First-principles data

We ran r2SCAN+D4 on monoclinic Zn3Al (space group C2/m) ((010) in-plane biaxial strain of +1%) (remark: doubtful: the k-mesh, or the interpolation on it, may be too coarse) and found that its average volume per atom is 15 Å3/atom.

When RbAgZnO2 (space group I4mm) is calculated with r2SCAN+D3(BJ), the average volume per atom is 18 Å3/atom.

When ZrPSe (space group Immm) is calculated with DFT-PBEsol, the average volume per atom is 19 Å3/atom.

We ran PET-OMAD-S (machine-learned potential) on SnGe4C (space group I-4m2) (-0.75% biaxial strain in the (001) plane) and found that its average volume per atom is 20 Å3/atom.

When SbAsN2O2 (space group P1) is calculated with vdW-DF-cx, the average volume per atom is 17 Å3/atom.

When orthorhombic PrInSe2 (space group Amm2) is calculated with PET-OMat-S (machine-learned potential), the average volume per atom is 26 Å3/atom.

We ran hybrid DFT (HSE06) on Zn4Ag3 (space group I4/mmm) and found that its average volume per atom is 16 Å3/atom.

When tetragonal Sr2YAgF8 (space group I4/mmm) is calculated with DFT (r2SCAN), the average volume per atom is 15 Å3/atom.